Computed values

When tetragonal BaMnFeP2 (barium manganese iron phosphide) (I-4m2) is calculated with r2SCAN, the mean atomic volume is 19.5 Å3/atom. We ran r2SCAN+D3(BJ)-ATM on orthorhombic ordered Cd0.4Hg0.6S0.6Se0.4 (Imm2) and found that its mean atomic volume is 26.8 Å3/atom.